Calculated properties

Q: What does DFT-HSE06 give for the (010) surface of cesium selenocyanate (CsSeCN) (Pnma, orthorhombic) (top layer CsSeCN, then CsSeCN, from the bulk band edges)?
A: The E_vac − E_CBM is 0.7 eV.

Q: What does DFT-r2SCAN give for F6 In2 V1 (P21/c, monoclinic)?
A: The net magnetic moment μ is 0.0 μB/atom.

Q: What does DFT-r2SCAN give for the Pd3 Sc4 Zn1 (100) surface (P4/mmm, tetragonal) (top layer half a layer of Sc, then Pd3Zn)?
A: The vacuum work function is 3.2 eV.

Q: What does r2SCAN+rVV10 give for the Bi3 Sr2 (100) surface (Pnna, orthorhombic) (top layer half a layer of Bi, then 2 Sr and, on the other side, top layer half a layer of Bi, then 2 Bi)?
A: The average surface formation energy is 0.69 J/m^2 and the average isotropic surface stress (positive = tensile) is 0.5 N/m.

Q: What does r2SCAN with HSE06 band edges give for H(i) in As4 Mg1 (P41212, tetragonal) (growth conditions most conducive to defect formation)?
A: The defect formation energy at mid-gap is 1.55 eV.

Q: What does r2SCAN with HSE06 band edges give for Mg on Al's site in Cu2Al2TeS3 (C2) (in the growth that favours it most)?
A: The defect formation energy at mid-gap is 0.44 eV.

Q: What does DFT-r2SCAN give for the alpha-thorium pyrophosphate (210) surface (top layer half a layer of ThO, then O)?
A: The shift of the outer Th atoms toward the vacuum, relative to the slab midplane is -0.54 Å and the shift of the outer O atoms toward the vacuum, relative to the slab midplane is -0.20 Å.

Q: What does DFT-r2SCAN give for the Ba1 Pt1 Si1 (100) surface (P213, cubic) (top layer Pt, then Ba)?
A: The mean in-plane tensile surface stress is 0.1 N/m.